Q: What does r²SCAN give for Pb2Ti3O8 (space group C2/m) (+1.5% biaxial strain in the (010) plane) (remark: without LO-TO splitting)?
A: The highest optical phonon frequency at Γ is 678 1/cm.